Computed values

tetragonal CdMg2N2 (110) (space group I4/mmm, no. 139), 4.4 Å thick film by vdW-DF3-opt1 (remark: doubtful: it includes the strain energy of another functional's geometry) -> surface energy 0.78 J/m²
Ti3ZnN (space group R-3m) by hybrid DFT (HSE06) -> calculated energy band gap 0.00 eV
triclinic K2MgH4Cr2O10 (space group P-1, no. 2), W on the Cr site (WCr), 1 out of 6 by r²SCAN+rVV10 -> calculated largest energy gap near the Fermi level 3.333 eV, calculated E_gap (HOMO-LUMO) 3.333 eV
CdZn2SeTe2 (space group I-4m2), (100) surface, 10.7 Å film by TASK -> electron affinity 3.01 eV
orthorhombic Al3Ni2PtCo2 (space group Cmmm, no. 65) by DFT (r2SCAN) -> density of electronic states g(E) within roughly 0.4 eV on either side of the Fermi level 0.791 states/eV per atom
trigonal In8N5As3 (space group P3m1, no. 156), neutral In vacancy (VIn) (site 4 of 8), 48-atom simulation cell by hybrid DFT (HSE06) -> density of electronic states g(E) within roughly 0.4 eV on either side of the Fermi level 0.109 states/eV per atom
tetragonal Cu2MgGeTe4 (space group I-42m, no. 121), As on the Te site (AsTe), with 25% arsenic by DFT (r2SCAN) -> unit cell dimension a 6.017 Å, c-axis lattice parameter 11.80 Å, average distance from the dopant site to its 4 nearest neighbors 2.430 Å, lattice volume change on a per-atom basis -6.192 %
monoclinic Au3Pd8 (space group C2/m, no. 12) by hybrid DFT (HSE06) (remark: doubtful: the cells may differ in a second way, such as a distortion that only some of them made, so their differences needn't come from the stated change) -> density of electronic states g(E) within roughly 0.4 eV on either side of the Fermi level 0.945 states/eV per atom
monoclinic ordered Cd0.5Zn0.5In2O4 (space group C2/m, no. 12), neutral O vacancy (VO) (next to 3 In and 1 Zn), vs. pure elements, 28 atoms/cell by r²SCAN+rVV10 -> ΔEf 3.94 eV
NbV5W4 (space group P4/mmm), (110) surface, 8.6 Å film by r²SCAN+SOC -> work function Φ 4.79 eV
rhombohedral In2Sc3Y2N7 (space group R3m, no. 160), O on the N site (ON) (site 3 of 7), 1 out of 21 by hybrid DFT (HSE06) -> calculated largest energy gap near the Fermi level 1.578 eV, calculated E_gap (HOMO-LUMO) 0.000 eV
rhombohedral ordered In0.2Al0.8P0.6Sb0.4 (11-20) (space group R3m, no. 160), 6.2 Å thick film by DFT (r2SCAN) -> electron affinity 4.85 eV
orthorhombic MoW2Nb (010) (space group Immm, no. 71), 4.5 Å thick film by r²SCAN+SOC -> surface energy 3.08 J/m²
rhombohedral Pd3Sr2Ge (space group R-3m, no. 166) by r²SCAN+SOC -> density of electronic states g(E) within roughly 0.4 eV on either side of the Fermi level 0.407 states/eV per atom
monoclinic In2ScTe4 (space group C2/m, no. 12) by GAM -> density of electronic states g(E) within roughly 0.4 eV on either side of the Fermi level 0.473 states/eV per atom
Al3B2As5 (space group R3m), neutral B vacancy (site 2 of 2), 70-atom cell, from the pure elements by DFT (r2SCAN) (remark: doubtful: the cells may differ in a second way, such as a distortion that only some of them made, so their differences needn't come from the stated change) -> ΔEf 1.45 eV
orthorhombic CuPt6Co5 (010) (space group Cmmm, no. 65), 11.4 Å thick film by DFT (PBEsol) -> surface energy 2.61 J/m²
orthorhombic ordered In0.5Ga0.5P0.5Sb0.5 (space group I2_12_12_1, no. 24) by DFT (r2SCAN) -> calculated largest energy gap near the Fermi level 0.648 eV, calculated E_gap (HOMO-LUMO) 0.648 eV
orthorhombic NiPdGeSi (010) (space group Pmc2_1, no. 26), 5.9 Å thick film by DFT (PBEsol) -> work function Φ 4.37 eV
Co2FeAl (space group Fm-3m), Ru substituting for Fe, 1 in 8 by DFT (r2SCAN) -> density of electronic states g(E) within roughly 0.4 eV on either side of the Fermi level 0.349 states/eV per atom, spin polarisation near the Fermi level 6.48 %, cell spin magnetic moment 40.07 μB, maximum site-projected spin moment 2.964 μB
tetragonal BiAgMg (space group P4/nmm, no. 129), Se on the Bi site (SeBi), 1 out of 8 by DFT (r2SCAN) -> unit cell dimension a 4.370 Å, c-axis lattice parameter 7.261 Å, average distance from the dopant site to its 9 nearest neighbors 3.147 Å, lattice volume change on a per-atom basis -1.796 %
trigonal SnTaS3Se (space group P3m1, no. 156), Ga on the Sn site (GaSn), 1 out of 4 by r²SCAN+rVV10 -> density of electronic states g(E) within roughly 0.4 eV on either side of the Fermi level 0.354 states/eV per atom
orthorhombic GaIrSc (001) (space group Pnma, no. 62), 15.0 Å thick film by DFT (r2SCAN) -> mean nearest-neighbor separation 2.559 Å, film thickness (nucleus to nucleus) 14.05 Å, shortest interatomic contact 2.422 Å
AuWTa, thin film exposing the (100) face, ~8 Å thick by DFT (PBEsol) -> work function Φ 4.35 eV